First-principles data

MoH2(EtCp)2 adsorbed on Mo(110) | detailed balance with unit sticking on optB88-vdW//rev-vdW-DF2 (remark: the same calculation in rev-vdW-DF2 missed its lab check on binding energies) | log10 of the thermal desorption rate constant k_des in s⁻¹ at 200 °C: -31.9 | log10 of the thermal desorption rate constant k_des in s⁻¹ at 300 °C: -23.1 | log10 of the thermal desorption rate constant k_des in s⁻¹ at 400 °C: -17.0
Cl-loss channel forming SnCl(OH)2⁻ in DEA to gaseous SnCl2(OH)2 | B2GP-PLYP-D3(BJ)//ωB97X-D3(BJ) (remark: not checked against measurements) | thermochemical reaction threshold ΔE(0 K): 0.13 eV
methylated amorphous SiO2 as a model for SiOCH, with 2.8 Si–CH3 nm⁻² and 1.4 OH nm⁻², reaction O-H* + SiH3(NSi2H6) → O-SiH2(NSi2H6)* + H2, 1.45 nm² cell | r2SCAN+rVV10 (remark: one patch of a glass that a learned potential made; the slab may have a lower form) | H-H separation at the saddle point (bond formed in the reaction): 1.23 Å | d_TS(Si–O) of the bond formed in the reaction: 1.85 Å | O–H separation at the saddle point for the bond that breaks: 1.08 Å | Si–H separation at the saddle point for the bond that breaks: 1.70 Å | minimum possible magnitude of the transition state's imaginary frequency: 987 cm-1
Si(111), with one H on each top Si atom, gain peak (mostly the C-H stretch of CH2 bonded to C and N; the lower in wavenumber of 2 such) in the infrared difference spectrum (after less before, reacting groups only, field normal to the surface, 20 cm-1 line width) of the step Si-H* + Hf(NEtMe)4 → Si-Hf(NEtMe)3* + HNEtMe, 1.2 nm² cell | r2SCAN+rVV10 (remark: the product may have lower forms) | wave number (harmonic): 2943 cm-1
β-Si3N4, Ta at an interstitial site (Ta_{i}), charge +2, spin 3/2, about S6 symmetry, nucleus: Si with 4 N at 1.70 to 1.78 Å, 2.85 Å from the atom with the most spin, mean of 6 alike | HSE06 (remark: the isotropic part lacks core polarization) | ²⁹Si A-tensor principal component of least magnitude: -0.80 MHz | ²⁹Si A-tensor principal component of second-largest magnitude: -1.13 MHz | ²⁹Si A-tensor eigenvalue of greatest magnitude: -2.53 MHz
single molybdenum adatom on W(110) whose surface layer is a quarter Mn | RPBE (remark: not checked against measurements; the added element's arrangement is assumed) | E_a for hopping along the fast-diffusion direction: 1.009 eV
a-HfO2 on a-In3GaZn2O8, O atom (bonded to 1 Ga at 1.90 Å, 1 Hf at 2.11 Å and 2 In at 2.22 to 2.29 Å; 2.4 Å from the defect's centre; 1.2 Å into the amorphous In3GaZn2O8 from the interface) at an O vacancy (charge 0; 1.6 Å into the amorphous In3GaZn2O8 from the interface) in a stack | r2SCAN ΔSCF on HSE06 geometries (remark: atoms' shifts narrowly missed their lab check; one small model of the interface) | O 1s BE shift vs. the same atom without the defect: 0.24 eV
InGaZnO4 with an amorphous structure, O atom (bonded to 2 In and 1 Zn; 3.91 Å from the defect) at interstitial H (charge -1; as a hydroxyl; nearest metals Zn at 2.4 Å, Ga at 2.7 Å, In at 2.8 Å, In at 2.9 Å and Zn at 3.3 Å) | r²SCAN (remark: not checked against measurements; a learned potential made the glass; metals trap two of the electrons, and in HSE06 such forms are almost never as stable as charge +1; includes a lasting rearrangement of the glass; without the cell's charged background, about 0.2 eV higher per unit of positive charge; with the core hole its sign may differ) | O 1s binding energy shift in the initial-state approximation, relative to the O mean in the pristine film: -0.08 eV | defect-induced initial-state shift in the O 1s binding energy of the same atom: 0.20 eV
clean TiN(100) slab, Ru atom (bonded to 7 C) of intact adsorbed tricarbonyl(2,3-dimethylbutadiene)ruthenium, coverage 0.86 per nm² | RPBE ΔSCF on r2SCAN+rVV10 geometries (remark: not checked against measurements; less sure for a transition metal in a compound) | core-level Ru 3d5/2 binding-energy shift (relative to Ru bonded to 7 C in gaseous Ru(dmbd)(CO)3, after adding the adsorbate-free surface's work function): -3.30 eV
gaseous ScCl3(CO), name: carbonyltrichloroscandium | r2SCAN-D4//ωB97X-D3(BJ) (remark: not checked against measurements) | vertical ionization energy: 10.61 eV | adiabatic IP: 10.39 eV | vertical first electron affinity: 1.36 eV | AEA: 2.14 eV | VDE (anion): 2.73 eV
cubic Ru (Fm-3m, No. 225), Y_Ru at the (111) intrinsic stacking fault, relative to its site in the bulk | PBEsol on rescaled r2SCAN geometries (VASP) (remark: not checked against measurements) | relative energy of the site with local hexagonal stacking at a distance of 1.1 Å from the middle of the fault: 0.800 eV | segregation energy in a cubic-stacked layer 3.2 Å from the fault centre: 0.159 eV | segregation energy in a cubic-stacked layer 5.4 Å from the fault centre: -0.119 eV
GaN (P63mc), wurtzite structure, in tension along [0001], other stresses relaxed | r²SCAN | minimum acoustic wave modulus ρv_min² (12.5% strain in tension): 58.0 GPa
β-Ga2O3 (C2/m), C on O's site next to interstitial H, charge 0, spin 1/2, on the O site with 3 Ga at a mean 1.91 Å, about Cs symmetry, nucleus: O with 4 Ga at 1.87 to 2.09 Å, 2.87 Å from the atom with the most spin, mean of 2 alike | DD-PBE0 on HSE06 geometries (remark: this charge is never the stable one) | ¹⁷O isotropic hyperfine coupling constant: -8.91 MHz | ¹⁷O anisotropic hfi parameter (A∥ − a)/2: -4.86 MHz | electric quadrupole interaction constant eQV_zz/h of O-17: -2.58 MHz | Voronoi spin population of the atom: 0.026 electrons
orthorhombic HfSi (Pnma, No. 62), random distribution of hafnium vacancies, 6.2 per 100 lattice sites, or 12% of the Hf sites, atoms at rest, averaged over directions | LDA + Kubo-Greenwood on PBEsol geometries (remark: not checked against measurements; spin-orbit coupling, which is left out, would probably raise it) | ρ_res: 182 micro-ohm cm | ρ_res/c (c = defect concentration): 29 μΩ cm per % of sites
amorphous indium-zinc oxide (1:1 In:Zn), O atom (bonded to 3 In and 1 Zn; 3.92 Å from the defect) at an O vacancy holding two H (charge +2; as one H on metal and a hydroxyl; the missing O was bonded to 4 In; nearest metals In at 2.0 Å, In at 2.1 Å, In at 2.4 Å, In at 2.6 Å and In at 3.5 Å) | r²SCAN (remark: such values missed their lab check; a learned potential made the glass) | electric quadrupole coupling constant C_Q of the O-17 nucleus: -1.79 MHz | η_Q: 0.58
clean Si0.5Ge0.5(100)-p(2×2) with buckled dimers, surface Si atom (bonded to 3 Ge, and to O of the adsorbate; 0.5 Å below the adsorbate-free surface's top heavy atom) beside intact adsorbed hexafluoroacetylacetone (enol), coverage 0.82 per nm² | r2SCAN ΔSCF on r2SCAN+rVV10 geometries (remark: its lab check passed, but had no case like this; one random arrangement of the alloy) | Si 2p3/2 XPS peak position on a binding-energy scale zeroed at the adsorbate-free surface's vacuum level and calibrated with one measured line: 105.01 eV | binding energy offset of the silicon 2p3/2 photoemission peak from the substrate's own peak: 0.80 eV | Si 2p3/2 initial-state shift vs. the substrate line: 0.53 eV | relaxation contribution to the Si 2p3/2 chemical shift with respect to the substrate peak: 0.27 eV